Calculated properties

We ran LDA on MoPb₂S₄Se₂ (P3̄m1, #164) (remark: doubtful) and found that its electronic DOS in a window of about ±0.2 eV centered on the Fermi energy is 0.515 states/eV per atom.
We ran PBEsol+SOC on C15 ScCo₂ and found that its electronic DOS in a window of about ±0.2 eV centered on the Fermi energy is 1.327 states/eV per atom, its maximum spin magnetic moment on a single atom is 0.706 Bohr magnetons and its largest single-atom μ_orb (magnitude) is 0.047 Bohr magnetons.
We ran optB88-vdW on VZrCN (P4mm, #99) and found that its electronic DOS in a window of about ±0.2 eV centered on the Fermi energy is 0.546 states/eV per atom.
We ran PBEsol on MgHf₃N (Pm3̄m, #221) and found that its electronic DOS in a window of about ±0.2 eV centered on the Fermi energy is 0.549 states/eV per atom, its polycrystalline shear modulus in the Voigt-Reuss-Hill approximation is 72.52 GPa, its Hill-averaged Young's modulus is 187.2 GPa, its C11 is 252.4 GPa, its C12 is 97.00 GPa and its C44 is 69.25 GPa.
We ran HISS on TiIrCu₄ (F4̄3m, #216) (-1.2% biaxial strain in the (001) plane) and found that its electronic DOS in a window of about ±0.2 eV centered on the Fermi energy is 0.628 states/eV per atom, its E_strain is 3.923 meV per atom and its ⟨σ_∥⟩ (tension positive) is -4.193 GPa.
When ordered In₀.₆Al₀.₄As (C2/m, #12) is calculated with WC, the electronic DOS in a window of about ±0.2 eV centered on the Fermi energy is 0.499 states/eV per atom.
We ran vdW-DF2 on PdInSb4 (P4/mmm) (on the lattice of PdAgSb4) and found that its electronic DOS in a window of about ±0.2 eV centered on the Fermi energy is 0.511 states/eV per atom.
We ran r²SCAN on NiPt₆In (P4/mmm, #123) (+1% biaxial strain in the (100) plane) and found that its electronic DOS in a window of about ±0.2 eV centered on the Fermi energy is 1.225 states/eV per atom, its E_strain is 2.069 meV per atom and its ⟨σ_∥⟩ (tension positive) is 2.059 GPa.
We ran LDA on MgScZr (I4mm) and found that its electronic DOS in a window of about ±0.2 eV centered on the Fermi energy is 0.737 states/eV per atom and its ⟨v_F⟩ is 3.125 10⁵ m/s.
We ran rev-vdW-DF2 on Nb (niobium metal) (-1% uniaxial strain along [001]) and found that its electronic DOS in a window of about ±0.2 eV centered on the Fermi energy is 1.554 states/eV per atom, its ⟨v_F⟩ is 5.514 10⁵ m/s, its E_strain is 0.756 meV per atom and its uniaxial stress σ (positive in tension) is -1.456 GPa.
We ran HSE06 on Pt₃AgZn₂ (P4/mmm, #123) and found that its electronic DOS in a window of about ±0.2 eV centered on the Fermi energy is 0.212 states/eV per atom.
When Ru2Al3 (I4/mmm) is calculated with HSEsol, the electronic DOS in a window of about ±0.2 eV centered on the Fermi energy is 0.188 states/eV per atom.
When LaCuZn₂Si (Imm2, #44) is calculated with PBEsol, the electronic DOS in a window of about ±0.2 eV centered on the Fermi energy is 0.375 states/eV per atom.
We ran HSE12s on Ge₂Ga₂S₅ (P3̄m1, #164) and found that its electronic DOS in a window of about ±0.2 eV centered on the Fermi energy is 0.060 states/eV per atom.
When RhSn2 (I4/mcm) (+1% biaxial strain in the (110) plane) is calculated with optB86b-vdW, the electronic DOS in a window of about ±0.2 eV centered on the Fermi energy is 0.415 states/eV per atom.
When Rh₄CuAl₅ (P4/mmm, #123) (+1.2% biaxial strain in the (001) plane) is calculated with BLYP (remark: doubtful), the electronic DOS in a window of about ±0.2 eV centered on the Fermi energy is 0.341 states/eV per atom.
We ran SOGGA on CdSnGePAs (P1, #1) and found that its electronic DOS in a window of about ±0.2 eV centered on the Fermi energy is 0.105 states/eV per atom.
We ran vdW-DF2 on Hg2Pt2Ga (Immm) and found that its electronic DOS in a window of about ±0.2 eV centered on the Fermi energy is 0.351 states/eV per atom.
We ran PBEsol on MoN (P63/mmc) (+2.4% uniaxial strain along [1-100]) and found that its electronic DOS in a window of about ±0.2 eV centered on the Fermi energy is 0.389 states/eV per atom, its E_strain is 9.170 meV per atom and its uniaxial stress σ (positive in tension) is 12.33 GPa.
We ran r²SCAN+D3(BJ) on HfZrTaS₆ (P3m1, #156) (at 2 GPa) and found that its electronic DOS in a window of about ±0.2 eV centered on the Fermi energy is 0.282 states/eV per atom.
When Hf5WZn2 (I4/mmm) is calculated with PBEsol (remark: doubtful: it relaxed to a cell whose proportions differ from the given one's by over 8%), the electronic DOS in a window of about ±0.2 eV centered on the Fermi energy is 1.083 states/eV per atom, the C11 is 207.4 GPa, the C12 is 80.07 GPa, the C13 is 115.1 GPa, the C33 is 123.1 GPa and the C44 is 72.38 GPa.
We ran OFR2 on TaFeIrNi (Pmmm, #47) and found that its electronic DOS in a window of about ±0.2 eV centered on the Fermi energy is 0.482 states/eV per atom, its ⟨v_F⟩ is 3.878 10⁵ m/s, its spin polarization near E_F is -54.93 % and its maximum spin magnetic moment on a single atom is 1.852 Bohr magnetons.
When PdNiAu₆ (I4/mmm, #139) is calculated with WC, the electronic DOS in a window of about ±0.2 eV centered on the Fermi energy is 0.489 states/eV per atom.
When NiPd4In (Cmmm) is calculated with PBEsol, the electronic DOS in a window of about ±0.2 eV centered on the Fermi energy is 0.942 states/eV per atom, the spin polarization near E_F is -37.95 %, the polycrystalline shear modulus in the Voigt-Reuss-Hill approximation is 57.57 GPa, the Hill-averaged Young's modulus is 156.3 GPa, the maximum spin magnetic moment on a single atom is 0.436 Bohr magnetons and the Poisson's ratio from the Hill-averaged bulk and shear moduli is 0.358.
We ran optB88-vdW on Li2CaZrAs4 (P4mm) (-0.75% biaxial strain in the (110) plane) and found that its electronic DOS in a window of about ±0.2 eV centered on the Fermi energy is 0.341 states/eV per atom, its E_strain is 0.805 meV per atom and its ⟨σ_∥⟩ (tension positive) is -0.949 GPa.
We ran r²SCAN+rVV10 on ordered Ba₀.₅Sr₀.₅Co₂C₂ (I422, #97) and found that its electronic DOS in a window of about ±0.2 eV centered on the Fermi energy is 0.495 states/eV per atom.
When Hf2Mn3Ga (R-3m) (at 20 GPa) is calculated with r²SCAN, the electronic DOS in a window of about ±0.2 eV centered on the Fermi energy is 0.721 states/eV per atom.
We ran HSE06 on WIr (Cmmm, #65) (+3% shear strain between [001] and [100]) and found that its electronic DOS in a window of about ±0.2 eV centered on the Fermi energy is 0.533 states/eV per atom, its ⟨v_F⟩ is 4.843 10⁵ m/s, its E_strain is 8.104 meV per atom and its stress in shear is 5.819 GPa.
When ordered Mo₀.₅W₀.₅Co₂Ni (Cmmm, #65) (+1.2% biaxial strain in the (010) plane) is calculated with HSE12+SOC, the electronic DOS in a window of about ±0.2 eV centered on the Fermi energy is 0.331 states/eV per atom.
When CoB (cobalt monoboride) (Pnma, #62) (+1.5% shear strain between [100] and [010]) is calculated with optB88-vdW (remark: doubtful: the average over energy may be far from the value at the Fermi level itself, and can even change the other way), the electronic DOS in a window of about ±0.2 eV centered on the Fermi energy is 0.203 states/eV per atom.
We ran LDA (VWN) on ScIrFeB₂ (I4̄m2, #119) and found that its electronic DOS in a window of about ±0.2 eV centered on the Fermi energy is 0.818 states/eV per atom, its spin polarization near E_F is -40.88 % and its maximum spin magnetic moment on a single atom is 1.472 Bohr magnetons.
We ran HSE06 on ScTaPt₄Ga₂ (P6̄m2, #187) (on the lattice of ScTaNi4Ga2) and found that its electronic DOS in a window of about ±0.2 eV centered on the Fermi energy is 0.292 states/eV per atom.